Simulation summary

HfO₂ (polar orthorhombic Pca2₁) doped with Al on 6.25% of the cation sublattice and charge-balanced by vacancies on 1.56% of O sites, film orientation (111), biaxial strain 0%, alloy model: one Hf₃₀Al₂O₆₃ SQS, domain state: single, tensor axes: 1 = long axis, 3 = P direction from the fluorite reference by r2SCAN (remark: not checked against measurements) -> second-order elastic constant C11 320 GPa, second-order elastic constant C22 396 GPa, second-order elastic constant C33 407 GPa, second-order elastic constant C23 133 GPa, second-order elastic constant C13 94 GPa, second-order elastic constant C12 123 GPa
AlH₂(CH₃O) adsorbate on Al₃Ta(110), Al-terminated by rev-vdW-DF2 (remark: this method missed its lab check on binding energies) -> harmonic ΔG_ads at 200 °C, 10 Pa -1.13 eV, harmonic ΔG_ads at 300 °C, 10 Pa -0.86 eV, harmonic ΔG_ads at 400 °C, 10 Pa -0.59 eV